First-principles data

| Crystal | Symmetry | Method | Computed bandgap energy [eV] |
|---|---|---|---|
| Tl2CaSe2 | R-3m | G0W0 with spin-orbit coupling | 1.65 |